* Cl-transfer step from adsorbed Al(CH3)3Cl to the Mo(111) surface, Al(CH3)3Cl* → Al(CH3)3* + Cl*: harmonic transition-state theory on r2SCAN+rVV10//rev-vdW-DF2 (remark: the same calculation in rev-vdW-DF2 missed its lab check on barriers; no saddle, as the path falls straight to the products) log10 of the forward rate constant in s⁻¹ (200 °C) 11.5, log10 of the forward rate constant in s⁻¹ (300 °C) 11.6, log10 of the forward rate constant in s⁻¹ (400 °C) 11.6, log10 of the backward rate constant in s⁻¹ (300 °C, per site at unit coverages) -4.2
* reaction N2H4* → 2 NH2* on Ru(0001) precovered with 1.9 (EtCp) per nm², 1.59 nm² surface supercell: harmonic transition-state theory on rev-vdW-DF2 (remark: this method missed its lab check on clean surfaces' barriers) log10 of the forward rate constant in s⁻¹ (200 °C) 10.9, log10 of the forward rate constant in s⁻¹ (300 °C) 11.3, log10 of the forward rate constant in s⁻¹ (400 °C) 11.6, log10 of the backward rate constant in s⁻¹ (300 °C, per site at unit coverages) -5.5